DFT results

alpha-CaN2Si (on the r2SCAN structure) was studied in r2SCAN with spin-orbit coupling, where its calculated band gap equals 4.01 eV. Experimentally, it has an optical gap of 4.16 eV (orthorhombic, powder, diffuse reflection spectrum).